Simulation summary

H3PO4-induced splitting of Si(OH)3-OSi(OSiH3)3 (SiO2 model cluster) at its Si–O bond under aqueous conditions (3 further explicit waters, etchant at 1 mol/L, associative path) was studied in ωB97M-V/C-PCM//B3LYP-D4 (remark: this method missed its lab check), where its ΔG_PC relative to isolated reactants (T = 25 °C) equals 32.7 kJ/mol.
the aqueous cleavage of the Al-As bond of AlCl2(H2O)-AsH2 (a cluster model of AlAs) by H3PO4 (3 further explicit waters, etchant at 1 mol/L, a path on which the metal first binds the new group) was studied in PBE0-D3(BJ)/SMD//B3LYP-D4 (remark: this method missed its lab check; includes the metal's uptake of water; the metal may hold too few waters), where its ΔG_PC relative to isolated reactants (T = 25 °C) equals -97.3 kJ/mol.